We ran DFT-r2SCAN on alpha-tantalum oxyphosphate and found that its total magnetic moment per atom is 0.00 Bohr magnetons per atom.
We ran DFT-r2SCAN on the (1 1 1) face of KSr2V4Si2N11 (P4bm, No. 100) (remark: may be polar) and found that its surface energy per unit area is 1.41 J/m2.